Simulation summary

| Crystal | Space group | Case | Theory | Remark | Result |
|---|---|---|---|---|---|
| monoclinic HfO2 | - | F-Sc pair (FO–ScHf), charge +1, spin 1/2, on the O site with 3 Hf at a mean 2.08 Å, about C1 symmetry, nucleus: Sc with 6 O at 2.09 to 2.21 Å and 1 F at 2.19 Å, part of the defect, 2.16 Å from the atom with the most spin | PBEsol on HSE06 geometries | - | net spin on the atom (in its Voronoi cell) -0.005 electrons |
| interstitial H atom in the vicinity of the a-La2O3/a-SiO2 interface | - | 2.4 Å into the amorphous SiO2 from interface 1, bonded to 1 O at charge +1, bonded to 1 Si at charge -1, Fermi level at the VBM of amorphous La2O3, against H2 molecules | HSE06 hybrid DFT | one site in one model; includes a wider rearrangement of the stack; not converged with the cell's size; not checked against measurements | formation energy (charge -1) 3.94 eV |
| P-substituted TiO2 (rutile phase, 4 P replacing Ti, 1 Ti vacancy, 16 f.u. cell) | - | lowest arrangement found, stress-free, space group P1 | r2SCAN+rVV10 | not checked against measurements; the rutile cell can't hold a distortion that may lower it | effective coordination number of P 4; largest displacement of P from its ideal site 0.92 Å; largest displacement of O from its ideal site 0.93 Å |
| splitting of Pt(CH2)(CH3)(CO)2* into co-products Pt(CH3)(CO)2* and CH2* on the (111) face of platinum | - | - | harmonic transition-state theory on rev-vdW-DF2 | this method missed its lab check on barriers; a bond is so stretched that an adsorbate may be little more than its pieces; a ligand is bound by another atom than usual; the barrier may be far too high, as the path may not begin at the reactant's lowest pose | log10 of the forward rate constant in s⁻¹ (200 °C) 6.5; log10 of the forward rate constant in s⁻¹ (300 °C) 7.8; log10 of the forward rate constant in s⁻¹ (400 °C) 8.7 |
| amorphous Ga-Zn oxide (Ga:Zn = 1:2) | - | O atom (bonded to 2 Ga and 1 Zn at 1.80 to 2.07 Å), defect-free, quenched sample 3 | r2SCAN with semicore states | such values missed their lab check; a learned potential made the glass | quadrupole coupling C_Q of ¹⁷O 4.79 MHz |
| polar Pca2_1 HfO2(111) slab between the (0001) faces of two ruthenium electrodes shorted together | - | 6 cation planes thick, hcp Ru strained to fit the film, abrupt single-domain model, polarization counted from cubic fluorite, with 1/2 O added and 1/2 H added for each outermost cation at its top interface, polarized toward the top interface, at the interface that the polarization points toward | r2SCAN+rVV10 | not checked against measurements | areal density of contacts from the film's H to the electrode's Ru 8.9 per nm²; shortest length of contacts from the film's H to the electrode's Ru 1.69 Å; mean length of contacts from the film's H to the electrode's Ru 1.80 Å; areal density of contacts from the film's O to the electrode's Ru 20.1 per nm²; shortest length of contacts from the film's O to the electrode's Ru 1.96 Å; mean length of contacts from the film's O to the electrode's Ru 2.16 Å |
| In-Ga-Zn oxide (amorphous, 2:3:1 metal atomic ratio) | - | O atom (neighbours Ga at 1.81 Å (which has 4 O), In at 2.11 Å (5 O), In at 2.18 Å (5 O)), defect-free, quenched sample 7, 1 eV broadening, energy scale calibrated to ZnO's measured peak | r2SCAN with half a core hole | such values missed their lab check; a learned potential made the glass | onset of the O K-edge absorption (where the cross-section reaches 0.25 Mb) 531.97 eV; centroid of the O K-edge absorption (over 528 to 548 eV) 538.83 eV; peak energy of the O K-edge absorption (1st of 2 peaks) 533.7 eV; peak energy of the O K-edge absorption (2nd of 2 peaks) 538.6 eV |
| indium zinc oxide (amorphous, 1 In per 2 Zn) | - | O atom (bonded to 2 In and 1 Zn; 2.74 Å from the defect) at interstitial H (charge +1; as a hydroxyl; nearest metals In at 2.5 Å, In at 2.5 Å, In at 2.6 Å, In at 2.7 Å and In at 3.5 Å) | r2SCAN meta-GGA | such values missed their lab check; a learned potential made the glass; includes a lasting rearrangement of the glass; the sign means little, as η is near 1 | quadrupole coupling C_Q of ¹⁷O -3.79 MHz; field-gradient asymmetry η 0.96 |
| CTa2 | P-3m1 | Be substitutional on Ta (BeTa), rich limits set by the pure elements or spontaneous vacancies, ignoring other compounds | RPBE on r2SCAN geometries | not checked against measurements | solution energy (Ta-rich, Be from bulk Be) 3.22 eV; solution energy (C-rich, Be from bulk Be) 2.22 eV |
| (100) HfF4 | - | ligand transfer F* + Sn(CH3)4 → CH3* + SnF(CH3)3, which hands CH3 to a top Hf atom (originally bonded to 6 F), 1.52 nm² cell | RPBE//r2SCAN+rVV10 | not checked against measurements | adsorption energy before reaction (negative if bound) 0.64 eV; reaction energy (from the separated reactants to the separated products) 1.23 eV; reaction energy (from the separated reactants to the adsorbed products, before desorption) 0.84 eV; desorption energy of the gaseous product 0.40 eV |
| α-quartz SiO2(10-10) with 7.6 vicinal silanols per nm², after replacing 2.3 OH per nm² by F | - | reaction OH(surface) + 1/2 F2(g) → F(surface) + 1/2 O2(g) + 1/2 H2(g), 1.31 nm² cell | r2SCAN+rVV10 | not checked against measurements | mean reaction energy (from zero up to this coverage) -0.54 eV |
| AsGa | F-43m | substitutional P on the As site at the As core of a Lomer dislocation, Burgers vector 1/2⟨110⟩, line along ⟨110⟩, glide plane (001), core structure: 5/7 ring, one defect per 16.0 Å of line | r2SCAN meta-GGA | this method missed its lab check in Si; the crystal between the cell's cores is strongly sheared | binding energy to the dislocation (positive if they attract, Fermi level 0.24 eV above the valence band) 0.30 eV; binding energy to the dislocation (positive if they attract, Fermi level 0.37 eV above the valence band) 0.30 eV |
| cyclo-C(CH2CH)CHCHCHCH adsorption structure on Ir(100) | - | - | RPBE//rev-vdW-DF2 | the same calculation in rev-vdW-DF2 missed its lab check | formation energy (against CH4(g) and H2(g)) 6.90 eV |
| NbSi2 | P6222 | Mg diffusing interstitially | r2SCAN meta-GGA | not checked against measurements | migration barrier (along [001]) 1.01 eV; migration barrier (in all three dimensions) 1.27 eV; solution energy at the highest saddle (against bulk Mg) 5.42 eV |
| zinc blende ZnO with Na on 25% of the cation sites and In on 25% of the cation sites | - | stress-free, one quasi-random Zn24Na12In12O48 cell | HSE06 on r2SCAN+rVV10 geometries | this method missed its lab check; a structure has almost no gap, so the k-mesh may be too coarse | computed band gap (counting any defect levels) 1.06 eV |
| SiH3(NMe2) adsorbed on bare 4H-SiC(11-20) | - | coverage 0.93 per nm², intact | r2SCAN+rVV10 | at best metastable, as a reacted form is lower in r2SCAN+rVV10 | deformation energy of the surface 0.33 eV; deformation energy of the adsorbate 0.48 eV; interaction energy of the deformed adsorbate and surface -2.57 eV; nonlocal dispersion term of the adsorption energy -0.45 eV |
| bare W(110) | - | surface W atom (bonded to 10 W, and to N of the adsorbate; 0.1 Å above the adsorbate-free surface's top heavy atom) beside intact adsorbed SiMe3(NEt2), coverage 0.88 per nm² | r2SCAN on r2SCAN+rVV10 geometries | - | Bader charge of W (ground state) 0.15 e; Bader charge of W (with the core hole, counting its charge) -0.42 e |
| amorphous As2Se3 | - | reaction As-As + HCl → As-Cl + H-As of one molecule with one As-As bond, at one 2.5 Å bond picked as typical, with the attacked As bonded to 2 Se and 1 As, and the leaving As to 2 Se and 1 As at angles of 89° and 101° to the bond | PBE0-D3(BJ) on r2SCAN+rVV10 geometries | a learned potential made the glass | computed gap of the cell at Γ (before the molecule comes) 2.53 eV; computed gap of the cell at Γ (with the molecule beside it, before it reacts) 2.47 eV; computed gap of the cell at Γ (in the product) 2.50 eV |
| In-Ga-Zn oxide (amorphous, 2:1:2 metal atomic ratio) | - | O atom (bonded to 2 In and 1 Zn; 1.70 Å from the defect) at interstitial H (charge -1; as a hydroxyl; nearest metals Ga at 2.3 Å, Zn at 2.4 Å, In at 2.9 Å, Zn at 3.1 Å and In at 3.3 Å) | r2SCAN meta-GGA | not checked against measurements; a learned potential made the glass; the structure isn't a minimum in HSE06; metals trap two of the electrons, and in HSE06 such forms are almost never as stable as charge +1; includes a lasting rearrangement of the glass; without the cell's charged background, about 0.2 eV higher per unit of positive charge; with the core hole its sign may differ | initial-state O 1s binding-energy shift (relative to its element's mean in the defect-free film) -0.22 eV; initial-state O 1s binding-energy shift (relative to the same atom without the defect) 0.49 eV |
| silicon nitride wet-etch step in which aqueous H3O⁺ breaks the Si-N bond of the model cluster Si(NH2)2(OH)-NHSiH3 by acid hydrolysis | - | 2 further explicit waters, etchant at 1 mol/L, an alternative to the lowest path found, associative path | DLPNO-CCSD(T)/CBS//B3LYP-D4 plus ωB97M-V/SMD solvation | this method missed its lab check; the vibrations don't confirm a saddle; ωB97M-V's Si-N barriers are far below those from measured etch rates | Gibbs energy barrier at 25 °C (largest rise from the reactants or any minimum reached first) 81.8 kJ/mol |
| InSb (F-43m) with Mg on 3.12% of the In sites (4.5×10²⁰ cm⁻³) | - | periodic array of neutral dopants, at the undoped r2SCAN+rVV10 lattice, no spin-orbit coupling | r2SCAN meta-GGA | not checked against measurements | dopant scattering potential for holes (rms matrix element times cell volume, between states 0.48 Å⁻¹ apart and 0.25 eV from the band edge) 21 eV Å³ |
| Hf0.75Zr0.25O2 in the tetragonal P42/nmc phase with 6.25% silicon substitution on the cation sublattice | - | stress-free, one quasi-random Hf23Zr7Si2O64 cell | r2SCAN+rVV10 | the tetragonal cell is distorted, and is tetragonal only on average; the cell is held, and may deform if free | effective polar phonon frequency 215 cm-1 |
| indium zinc oxide (amorphous, 1 In per 3 Zn) | - | O atom (bonded to 1 In and 2 Zn; 3.08 Å from the defect) at an O vacancy holding two H (charge 0; as two H on metals; the missing O was bonded to 4 Zn; nearest metals Zn at 1.7 Å, Zn at 2.0 Å, Zn at 2.5 Å, Zn at 3.1 Å and Zn at 3.4 Å) | r2SCAN meta-GGA | not checked against measurements; a learned potential made the glass; includes a lasting rearrangement of the glass; with the core hole its sign may differ | initial-state O 1s binding-energy shift (relative to its element's mean in the defect-free film) -0.36 eV; initial-state O 1s binding-energy shift (relative to the same atom without the defect) -0.11 eV |
| wurtzite Al0.67Sc0.33N(0001) film sandwiched between Ti-terminated TiN(111) electrodes under short-circuit conditions | - | 8 cation planes thick, ordered alloy with zigzag chains of the rarer cation, rock-salt TiN strained to fit the film, abrupt single-domain model, with Nb in place of the metal of the electrode's first plane at its top interface, polarized away from the top interface | r2SCAN+rVV10 | not checked against measurements; the electrode is strained by up to 5.6% | out-of-plane zero-field polarization of the structure in the film's middle (counted from the layered hexagonal structure) 112.0 μC/cm²; electric displacement field in the film's middle 115.0 μC/cm²; out-of-plane strain in the film's middle (relative to the bulk at the same in-plane lattice) 0.8 % |